Formula & Space group & Functional & Result \\
\hline
BiCdS2Br & C2/m, #12 & r2SCAN+rVV10 & magnetic moment 0.00 μB/atom \\
NaCuMoO4(OH) & Pnma, #62 & r2SCAN meta-GGA & largest atomic moment 0.68 μB; magnetisation 0.00 T; lead of parallel spins over the best other order -4 meV per magnetic atom \\